formula  space group  system  method  remark  result
rock-salt MgO  -  zinc replacing magnesium (Zn_{Mg}), uncharged  PBEsol (partly with r²SCAN force constants) + T-matrix and Boltzmann transport  the same calculation in r2SCAN missed its lab check  defect density required to reduce the lattice thermal conductivity by 10% at room temperature 5.4e+19 cm⁻³
C_O substitution in the TiN(001)/amorphous Ta2O5/TiN(001) sandwich containing 5.2 extra O per nm²  -  electrode surface layer at interface 1, local coordination 1×Ta + 1×Ti, areal concentration 8.6×10¹³ cm⁻²  HSE06  one site in one model; the defect moves or rebonds away from this site; includes a wider rearrangement of the stack; only its sign was checked against measurements  ΔSBH for electrons (positive = increase in effective work function) 0.02 eV
Hf0.5Zr0.5O2 (polar orthorhombic Pca2₁) doped with Fe on 18.8% of the cation sublattice and charge-balanced by vacancies on 4.69% of O sites  -  zero stress, single Hf13Zr13Fe6O61 SQS, homogeneous polarization switching via the tetragonal phase  r2SCAN  not checked against measurements; an electronic state is unsure; the tetragonal structure is no minimum here, so the path may pass by others  barrier height for polarization switching 36.9 meV per formula unit; energy difference between the reversed and initial states at fixed dopant positions 13.2 meV per formula unit; P_s along c (ΔP/2) 41.5 μC/cm2
cubic BAs  -  N_{i} migration, path: the lowest for long-range travel, charge -1  HSE06  not checked against measurements  barrier height for migration 1.57 eV
gaseous H3PO3  -  name: phosphonic acid  binary-encounter-Bethe (BEB) theory on Hartree-Fock orbitals with an ωB97M-V threshold  not checked against measurements  total electron-impact ionization cross section at 12 eV 0.0658 Å²; total electron-impact ionization cross section at 15 eV 0.482 Å²; total electron-impact ionization cross section at 20 eV 1.68 Å²; total electron-impact ionization cross section at 30 eV 4.09 Å²; total electron-impact ionization cross section at 50 eV 6.52 Å²; total electron-impact ionization cross section at 70 eV 7.39 Å²
gaseous MoCpCl2⁻  -  triplet, anion of: dichloro(cyclopentadienyl)molybdenum  ωB97X-D3(BJ)  -  widest angle at molybdenum between chlorine and a cyclopentadienyl ring centroid 132 deg
reaction Ti(N(CH3)2)3* → Ti(N(CH3)2)2* + N(CH3)2* on N/Ti-terminated TiN(100)  -  -  r²SCAN+rVV10//rev-vdW-DF2  the same calculation in rev-vdW-DF2 missed its lab check  forward barrier E_a,fwd, referenced to the adsorbed reactant 1.61 eV
C2H6 adsorbed on δ-Ni2Si(100) (b < a < c setting) with Ni termination  -  -  rev-vdW-DF2  this method missed its lab check  adsorbate binding energy (negative = attractive) -0.38 eV; reaction energy of formation from gaseous CH4 and gaseous H2 0.34 eV
P substituting for one Ni atom at a depth of 0.2 Å in Al/Ni-terminated NiAl(110)  -  P moves off-site on relaxation  r²SCAN+rVV10 on rescaled rev-vdW-DF2 geometries  the same calculation in rev-vdW-DF2 missed its lab check on pure metals  formation energy of substitutional P on the Ni site relative to PH3(g) − 3/2 H2(g) and ferromagnetic Ni(s) 0.18 eV; segregation energy ΔE_seg referenced to a like site 4.2 Å beneath the surface (negative values favour this site) -2.05 eV
As1 Ge1 Se1  Pnna  sodium interstitial defect (Na_{i})  r²SCAN+rVV10  -  sodium Bader net charge at a total defect charge of +1 0.84 e
V_N in a TiN(001)/a-Al2O3/TiN(001) stack with 5.2 extra O atoms per nm²  -  topmost electrode plane facing the oxide at interface 1, 5 Ti ligands, N_s = 8.6×10¹³ cm⁻²  r2SCAN  one site in one model; the defect moves or rebonds away from this site; includes another atom's leaving its site  minimum Ti–Ti separation across the vacancy 3.06 Å
amorphous indium gallium zinc oxide with an atomic ratio of In:Ga:Zn = 5:1:6  -  O atom (bonded to 1 In and 2 Zn; to 1 In and 3 Zn without the defect; 2.29 Å from the defect) at interstitial H (charge -1; as a hydroxyl; nearest metals Zn at 2.4 Å, Zn at 2.5 Å, In at 2.5 Å, Zn at 2.5 Å and In at 2.9 Å)  LAK on r²SCAN geometries  such values missed their lab check; a learned potential made the glass; metals trap two of the electrons, and in HSE06 such forms are almost never as stable as charge +1; includes a lasting rearrangement of the glass  ¹⁷O quadrupolar coupling constant C_Q 3.29 MHz